DFT results

Calculations on intermetallic MnFe$_{2}$Pd$_{3}$Ni$_{3}$ (space group No. 155) with AM05 (remark: doubtful: it includes the strain energy of another functional's geometry) yield a mixing energy relative to FePdNi and MnPdNi in the P$\bar{6}$m2 structure of -7.354 meV/atom.

With optPBE-vdW, we obtain for a neutral Cu-on-Ir antisite in IrCo3Ag3Cu (space group P-4m2) (32-atom cell, from the pure elements) (remark: doubtful: it includes the strain energy of another functional's geometry) an E$_{form}$ of -0.9 eV.

With WC, we obtain for the (110) surface of indium aluminum phosphide (InAlP$_{2}$) (space group No. 122) (8.0 Å film) a CBM depth below vacuum of 4.0 eV.

Calculations on the (110) surface of hafnium ruthenium antimonide (HfRuSb) (space group No. 216) (8.8 Å film) with DFT-HSE06 yield a DOS within ~0.2 eV of E$_{F}$ of 0.687 states/eV per atom.